Simulation summary

antipolar orthorhombic (Pbca) ZrO2, clamped to the polar phase's (001) plane at +1% biaxial strain, in its own lowest orientation | r2SCAN+rVV10 (remark: not checked against measurements) | energy difference from the polar Pca2_1 film, E − E_film(Pca2_1): -15.9 meV per formula unit
polar Pca2₁ phase of ZrO2 with 3.12 cat.% Ca and compensating vacancies on 1.56% of O sites, coherent with the (111) plane of the polar phase at -2% biaxial strain, in its own most stable orientation, one SQS supercell (Zr31CaO63) | HSE06 on r2SCAN+rVV10 geometries (remark: not checked against measurements) | energy difference from the polar Pca2_1 film, E − E_film(Pca2_1): 0.0 meV per formula unit
gadolinium-doped Hf0.5Zr0.5O2, antipolar orthorhombic phase (Pbca), 6.25% of cation sites doped, 1.56% of oxygen sites vacant as compensation, coherent with the (001) plane of the polar phase at -2% biaxial strain, in its own most stable orientation, one SQS supercell (Hf15Zr15Gd2O63) | DFT-PBEsol (remark: not checked against measurements) | energy difference from the polar Pca2_1 film, E − E_film(Pca2_1): -38.5 meV per formula unit
polar Pca2₁ phase of ZrO2 with 6.25 cat.% Sc and compensating vacancies on 1.56% of O sites, coherent with the (001) plane of the polar phase at -1% biaxial strain, in its own most stable orientation, one SQS supercell (Zr30Sc2O63) | DFT (LDA) (remark: not checked against measurements) | energy difference from the polar Pca2_1 film, E − E_film(Pca2_1): 0.0 meV per formula unit
polar Pca2₁ phase of HfO2 with 3.12 cat.% Ca and compensating vacancies on 1.56% of O sites, coherent with the (111) plane of the polar phase at +2% biaxial strain, in its own most stable orientation, one SQS supercell (Hf31CaO63) | DFT-PBEsol (remark: not checked against measurements) | energy difference from the polar Pca2_1 film, E − E_film(Pca2_1): 0.0 meV per formula unit
Ti-doped t-Hf0.5Zr0.5O2 (P42/nmc, 6.25% Ti on cation sites), coherent with the (111) plane of the polar phase at -3% biaxial strain, in its own most stable orientation, one SQS supercell (Hf15Zr15Ti2O64) | HSE06 on r2SCAN+rVV10 geometries (remark: the same calculation in r2SCAN+rVV10 missed its lab check; the tetragonal cell is distorted, and is tetragonal only on average) | energy difference from the polar Pca2_1 film, E − E_film(Pca2_1): -48.4 meV per formula unit
Ce-doped t-HfO2 (P42/nmc, 6.25% Ce on cation sites), coherent with the (111) plane of the polar phase at +2% biaxial strain, in its own most stable orientation, one SQS supercell (Hf30Ce2O64) | DFT-PBEsol (remark: the same calculation in r2SCAN+rVV10 missed its lab check; the tetragonal cell is distorted, and is tetragonal only on average) | energy difference from the polar Pca2_1 film, E − E_film(Pca2_1): 22.1 meV per formula unit
polar orthorhombic HfO2 (space group Pca2₁), -1% biaxial strain relative to the polar phase's (101) plane, lowest-energy orientation for this phase | DFT-r2SCAN (remark: not checked against measurements) | energy difference from the polar Pca2_1 film, E − E_film(Pca2_1): 0.0 meV per formula unit